DFT results

HfTaCN (space group P4/mmm) by PW91 => formation energy per atom -1.17 eV/atom
Lu2ScAlO6 (space group P-6m2) by MACE-MPA-0 (machine-learned potential) => C44 104.5 GPa, Poisson's ratio νH in the Hill approximation 0.298, polycrystalline longitudinal elastic wave velocity vl 6.129 km/s, vt (polycrystal) 3.286 km/s, θD from the mean sound velocity 473.1 K